Simulation summary

| formula | space group | functional | V/N [Å3/atom] |
|---|---|---|---|
| MgCaBa | I4mm, tetragonal | DFT (PBEsol) | 40 |